Simulation summary

- bare Ru(0001), reaction Hf(NEtMe)4 → Hf(NEtMe)3* + NEtMe* (Hf(NEtMe)4 = tetrakis(ethylmethylamido)hafnium), 1.01 nm² cell, gas at 10 Pa: transition-state theory on optB88-vdW//r2SCAN+rVV10 (remark: r2SCAN+rVV10 missed its lab check on sticking probabilities; crowded by its periodic images; with estimated vibrations) log10 of the surface reaction rate constant relative to the adsorbed state, k in s⁻¹, T = 250 °C 6.1
- the gas-phase reaction TiCl3(OSiH3) → TiCl3 + OSiH3: ωB97M(2)//PBE0-D3(BJ) (remark: not checked against measurements) bond dissociation enthalpy at 298 K 464.9 kJ/mol
- a-InGaZnO (In:Ga:Zn = 1:1:2), Zn atom (bonded to 4 O; 3.69 Å from the defect) at an O vacancy holding one H (charge -1; as H on metal; the missing O was bonded to 2 In and 2 Zn; nearest metals Zn at 1.6 Å, In at 1.9 Å, Zn at 2.3 Å, In at 2.8 Å and Zn at 3.5 Å): DFT-r2SCAN (remark: such values missed their lab check; a learned potential made the glass; metals trap two of the electrons, and in HSE06 such forms are almost never as stable as charge +1) ⁶⁷Zn quadrupole coupling constant (C_Q) 15.2 MHz, EFG asymmetry parameter η 0.26
- ZrO2 [Pca21], Mo on Zr's site: r2SCAN with HSE06 band edges q<sub>max</sub> (stable charge states) 2 e
- GaAs (F-43m) with Te on 3.12% of the As sites (6.9×10²⁰ cm⁻³), periodic array of neutral dopants, at the undoped r2SCAN lattice, no spin-orbit coupling: TASK on r2SCAN geometries (remark: the same calculation in HSE06 missed its lab check; the sampled k-points may miss some valleys) optical bandgap increase of the undoped host with as many excess electrons in a homogeneous neutralizing background 0.710 eV, Drude effective mass of the pure host with as many conduction electrons on a homogeneous positive background 0.208 m_0, bare plasma frequency ω<sub>p</sub> of the dopant-free host with equally many electrons in jellium 2.13 eV
- free pair of neutral oxygen and neon atoms, screened-to-unscreened ratio of the internuclear potential, for the lowest state found: scalar-relativistic r2SCAN (remark: not checked against measurements) screening function of the repulsive pair potential at 0.3 Å 0.225, screening function of the repulsive pair potential at 0.35 Å 0.182, screening function of the repulsive pair potential at 0.4 Å 0.147, screening function of the repulsive pair potential at 0.45 Å 0.118, screening function of the repulsive pair potential at 0.5 Å 0.0948, screening function of the repulsive pair potential at 0.6 Å 0.0615
- periclase (MgO), Mg monovacancy, charge +2, spin 2, about D4h symmetry, nucleus: Mg with 6 O at 2.06 to 2.11 Å, 4.74 Å from the atom with the most spin, mean of 2 alike: PBEsol on HSE06 geometries (remark: HSE06, which gave the structure, may spread the hole too far; not a gapped ground state in this method) e²qQ/h for ²⁵Mg -1.79 MHz, Voronoi spin population of the atom 0.004 electrons
- thermal ALD of Mo on Mo(110) from MoOCl3, then H2, doses: 10 Pa for 2 s then 100 Pa for 10 s, with 5 s purges: a mean-field microkinetic model on RPBE//rev-vdW-DF2 (worse than guessing on published processes) (remark: this model missed its lab check; saturation is unsure, as dense layers rebuild the surface; no growth of Mo; that may be false, as this functional puts deposition too far uphill) net Mo GPC at 100 °C 0.00 atoms/nm², net Mo GPC at 200 °C 0.00 atoms/nm²
- Al<sub>3</sub>Sc [#221], freestanding (111) thin film (t = 1.18 nm), 5 atomic layers thick, top surface covered by an ordered nitrogen overlayer at 3.5 atoms nm⁻², T = 300 K, current ∥ [1-21]: DFT-r2SCAN (remark: not checked against measurements) ballistic conductance per unit width at E − E<sub>F</sub> = -0.2 eV 5.64 G₀/nm, ballistic conductance per unit width at E − E<sub>F</sub> = -0.1 eV 5.37 G₀/nm, ballistic conductance per unit width at E − E<sub>F</sub> = +0.1 eV 4.22 G₀/nm, ballistic conductance per unit width at E − E<sub>F</sub> = +0.2 eV 4.52 G₀/nm
- dried amorphous SiO2, with strained, exposed Si and 1.4 free OH per nm², C atom (in C4H13N2Si; bonded to 3 H and N; one of 4 alike) of reacted SiH(NMe2)3 (split into C4H13N2Si (on O) and C2H6N (on Si)), coverage 0.69 per nm²: r2SCAN+rVV10 (remark: one small patch, and a learned potential made the glass; the surface is metastable, as it has a lower form; other products may be lower) shortest C–H bond length 1.09 angstrom, largest bonded C–H distance 1.10 angstrom, C–N bond length 1.45 angstrom, vertical distance above the highest heavy atom of the adsorbate-free surface 2.2 angstrom
- Ge-doped polar orthorhombic Hf<sub>0.5</sub>Zr<sub>0.5</sub>O<sub>2</sub> (Pca2₁) with Ge on 6.25% of cation sites, film orientation (111), biaxial strain -2%, one Hf<sub>15</sub>Zr<sub>15</sub>Ge<sub>2</sub>O<sub>64</sub> SQS, switching path: uniform, via Pbcm, oxygen through the cation planes: HSE06 on r2SCAN+rVV10 geometries calculated E<sub>gap</sub> (at the transition state) 5.31 eV
- non-crystalline In-Ga oxide of metal composition In:Ga = 2:1, O atom (bonded to 4 In; 2.98 Å from the defect) at interstitial H (charge -1; as H on metal; nearest metals In at 1.9 Å, In at 2.0 Å, In at 2.4 Å, Ga at 2.7 Å and Ga at 3.2 Å): DFT-r2SCAN (remark: not checked against measurements; a learned potential made the glass; usually not the lowest form at this charge; without the cell's charged background, about 0.2 eV higher per unit of positive charge; with the core hole its sign may differ) O 1s binding energy shift without final-state effects, relative to the O average in the defect-free film -0.43 eV, ΔE<sub>B</sub>(O 1s, initial state) with respect to the same site in the defect-free cell -0.25 eV